DFT results

[HSE] α-quartz silicon dioxide, P_Si defect, charge 0, spin 1/2, about C2 symmetry, nucleus: Si with 4 O at 1.60 to 1.63 Å, 3.06 Å from the atom with the most spin, mean of 2 alike (remark: this charge is never the stable one): net spin within the atom's Voronoi cell = 0.001 electrons, atomic d spin population ρd (PAW sphere) = 0.001 electrons
[HSE] diamond cubic Si in Fd-3m, interstitial Mn, charge +2, spin 5/2, about Td symmetry, nucleus: Si with 4 Si at 2.35 to 2.36 Å, 5.96 Å from the atom with the most spin, mean of 12 alike: net spin within the atom's Voronoi cell = 0.004 electrons, p-orbital spin population in the atom's PAW sphere = 0.002 electrons
[r2SCAN on HSE06 geometries] 4H-carborundum, (O_C–P_Si) defect complex, 4H polytype, charge +2, spin 1/2, on the hexagonal site of C and the quasi-cubic site of Si, about Cs symmetry, nucleus: Si with 4 C at 1.87 to 1.91 Å, 2.91 Å from the atom with the most spin: net spin within the atom's Voronoi cell = 0.026 electrons
[PBEsol on HSE06 geometries] baddeleyite-type hafnium dioxide, (H_i–H_i) defect complex, charge -1, spin 1/2, about Ci symmetry, nucleus: Hf with 7 O at 2.05 to 2.25 Å, 4.62 Å from the atom with the most spin, mean of 2 alike (remark: this charge is never the stable one): net spin within the atom's Voronoi cell = 0.010 electrons
[PBEsol on HSE06 geometries] beta-trisilicon tetranitride, Fe_i defect, charge +2, spin 2, about Ci symmetry, nucleus: Si with 4 N at 1.70 to 1.77 Å, 2.83 Å from the atom with the most spin, mean of 2 alike, the higher in isotropic coupling's size of 2 such: net spin within the atom's Voronoi cell = -0.001 electrons